Crystal & Case & Theory & Remark & Electronic reaction energy ΔEr [eV] & ΔrG at 200 °C, pi = 1 bar for every gas [eV] & ΔrG at 300 °C, pi = 1 bar for every gas [eV] & ΔrG at 400 °C, pi = 1 bar for every gas [eV] \\
\hline
the reaction Ti(CH3)2Cp2(g) + Si2H6(g) → TiSi2(s) + 2 CpH(g) + 1/2 C2H4(g) + 2 H2(g) + CH4(g) & - & rev-vdW-DF2 & this method missed its lab check, putting depositions too far uphill & -0.47 & -2.60 & -3.03 & -3.46 \\
reaction Ru(hfac)2(CO)2(g) + SiH(CH3)3(g) → Ru(s) + SiH3OC(CF3)(CHC(CF3)(O))(g) + Hhfac(g) + 3/2 C2H4(g) + 2 CO(g) & Hhfac: hexafluoroacetylacetone (enol), hfac: hexafluoroacetylacetonate & optB88-vdW//rev-vdW-DF2 & this method missed its lab check, putting depositions too far uphill & 4.64 & 1.54 & 0.96 & 0.39 \\
deposition of solid W from gaseous W(CH3)6 and H2O2 by W(CH3)6 + 6 H2O2 → W + 6 CO2 + 15 H2, with all other species gaseous & - & optB88-vdW//rev-vdW-DF2 & this method missed its lab check, putting depositions too far uphill & -16.14 & -26.42 & -28.02 & -29.63 \\
reaction ScCp2Cl(g) + 19/4 [AlH(CH3)2]2(g) → Al3Sc(s) + 2 AlCp(g) + 7/2 Al(CH3)3(g) + AlCl(g) + 1/2 H2(g) + 17/2 CH4(g) & - & rev-vdW-DF2 & this method missed its lab check, putting depositions too far uphill & 1.63 & -3.84 & -5.02 & -6.16 \\
the reaction W((CH3)3CN)2(N(CH3)2)2(g) + 3 SiH2Cl2(g) → WSi2(s) + 2 CH3C(CH2)CH3(g) + 2 CH3NCH2(g) + SiCl2(g) + 4 HCl(g) + 2 NH3(g) & - & optB88-vdW//rev-vdW-DF2 & this method missed its lab check, putting depositions too far uphill & 6.71 & 1.51 & 0.49 & -0.52 \\
reaction MoH2Cp2(g) + 4 SiCl4(g) + 4 H2(g) → MoSi2(s) + 2 cyclo[CH(SiCl3)CHCHCHCH](g) + 10 HCl(g) & - & optB88-vdW//rev-vdW-DF2 & this method missed its lab check, putting depositions too far uphill & 6.51 & 4.03 & 3.52 & 3.00 \\
reaction 2 Ni(acac)2(g) + 7 AlI3(g) + 13/2 H2(g) → Ni2Al3(s) + 4 Al(acac)I2(g) + 13 HI(g) & acac: acetylacetonate & r2SCAN+rVV10//rev-vdW-DF2 & this method missed its lab check, putting depositions too far uphill & -0.63 & -1.72 & -1.90 & -2.09 \\
reaction Ni(dmap)2(g) + Si2H6(g) → NiSi2(s) + Hdmap(g) + CH3N(CH3)CH2C(CH3)O(g) + 3 H2(g) & Hdmap: 1-dimethylamino-2-propanol, dmap: 1-dimethylamino-2-propoxide & r2SCAN+rVV10//rev-vdW-DF2 & this method missed its lab check, putting depositions too far uphill & -1.19 & -3.45 & -3.88 & -4.31 \\
reaction Ir(hfac)(CO)2(g) + 5/2 O2(g) → Ir(s) + 5/2 CF2O(g) + 2 CO2(g) + 5/2 CO(g) + HF(g) & hfac: hexafluoroacetylacetonate & r2SCAN+rVV10//rev-vdW-DF2 & this method missed its lab check, putting depositions too far uphill & -8.11 & -11.69 & -12.38 & -13.07 \\
reaction of Ni(CH2CHCH2)2 gas with 17 O3 gas to form solid nickel, 6 CO2(g), 17 O2(g) and 5 H2O(g) & - & rev-vdW-DF2 & this method missed its lab check, putting depositions too far uphill & -58.96 & -65.38 & -66.80 & -68.18 \\
reaction 72/5 CuAl(s) + [Al(N(CH3)2)3]2(g) → 8/5 Cu9Al4(s) + Al4C3(s) + 6 AlN(s) + 9 CH4(g) & - & r2SCAN+rVV10//rev-vdW-DF2 & this method missed its lab check, putting depositions too far uphill & -19.57 & -24.96 & -25.89 & -26.82 \\
reaction Ru(acac)3(g) + 2 AlH(CH3)2(g) → RuAl(s) + AlH2(acac)(g) + 2 CHCCCH(g) + 4 CO(g) + 7 H2(g) + 2 CH4(g) & acac: acetylacetonate & r2SCAN+rVV10//rev-vdW-DF2 & this method missed its lab check, putting depositions too far uphill & 12.44 & 2.26 & 0.51 & -1.24 \\
reaction Cu(acac)2(g) + 3/2 O2(g) → Cu(s) + 2 CH3C(O)CHO(g) + 2 CH2CO(g) + H2O(g) & acac: acetylacetonate & r2SCAN+rVV10//rev-vdW-DF2 & this method missed its lab check, putting depositions too far uphill & -0.74 & -3.27 & -3.73 & -4.19 \\
reaction Rh(cod)Cp(g) + 5/18 (CH3)3CNH2(g) → Rh(s) + cod(g) + 35/18 CH3CCH(g) + 5/18 HCN(g) & cod: 1,5-cyclooctadiene & RPBE//rev-vdW-DF2 & this method missed its lab check, putting depositions too far uphill & 3.08 & 1.05 & 0.67 & 0.28 \\
the reaction 13/5 Ti5Si3(s) + SiH4(g) → 11/5 Ti5Si4(s) + 2 TiH2(s) & - & RPBE//rev-vdW-DF2 & not checked against measurements & -1.92 & -0.85 & -0.65 & -0.44 \\
reaction MoCp(CO)2(NO)(g) + 1/2 CH3CH(CH3)OH(g) → Mo(s) + 1/2 CpH(g) + 1/2 CH3C(CH3)O(g) + 5/8 CH2CHCCH(g) + 3/2 CO2(g) + 1/2 HCN(g) + 1/4 N2(g) & - & RPBE//rev-vdW-DF2 & this method missed its lab check, putting depositions too far uphill & 0.53 & -1.32 & -1.68 & -2.03 \\
reaction 2 Co(acac)3(g) + 11 Si2Cl6(g) → Co2Si(s) + 21 SiCl2(g) + 9 C2H2(g) + 12 CO(g) + 24 HCl(g) & acac: acetylacetonate & rev-vdW-DF2 & this method missed its lab check, putting depositions too far uphill & 88.12 & 42.34 & 33.99 & 25.68 \\
reaction Co(EtCp)2(g) + 14 O2(g) → Co(s) + 14 CO2(g) + 9 H2(g) & - & optB88-vdW//rev-vdW-DF2 & this method missed its lab check, putting depositions too far uphill & -55.06 & -60.47 & -61.34 & -62.24 \\
reaction NiCp(NO)(g) + 12/5 SiH2Cl2(g) → NiSi(s) + 4/5 CpH(g) + 7/5 SiCl2(g) + CO(g) + 2 HCl(g) + NH3(g) & - & RPBE//rev-vdW-DF2 & this method missed its lab check, putting depositions too far uphill & 0.69 & -1.24 & -1.65 & -2.05 \\
reaction 1/2 [ScBr3]2(g) + 7/2 Si2Cl6(g) → ScSi(s) + 3 SiBrCl3(g) + 3 SiCl4(g) & - & rev-vdW-DF2 & this method missed its lab check, putting depositions too far uphill & 1.22 & 0.06 & -0.15 & -0.36 \\
reaction 2 HfSi(s) + SiH2I2(g) → 3/2 HfSi2(s) + 1/2 HfI4(g) + H2(g) & - & RPBE//rev-vdW-DF2 & this method missed its lab check, putting depositions too far uphill & -0.50 & -0.74 & -0.78 & -0.83 \\
reaction Zr(N(CH3)2)3Cp(g) + 4 SiH3Cl(g) → ZrSi2(s) + CpH(g) + 3 CH3NCH2(g) + 2 SiCl2(g) + 7 H2(g) & - & optB88-vdW//rev-vdW-DF2 & this method missed its lab check, putting depositions too far uphill & 6.82 & 1.09 & 0.05 & -0.99 \\
HfCl4(g) + 8 SiH3Cl(g) → HfSi2(s) + 6 SiCl2(g) + 12 H2(g) & - & rev-vdW-DF2 & this method missed its lab check, putting depositions too far uphill & 8.28 & 2.44 & 1.36 & 0.27 \\
reaction Mo(C6H6)2(g) + NH3(g) → MoN(s) + 6 C2H2(g) + 3/2 H2(g) & - & optB88-vdW//rev-vdW-DF2 & this method missed its lab check, putting depositions too far uphill & 12.07 & 6.85 & 5.93 & 5.00 \\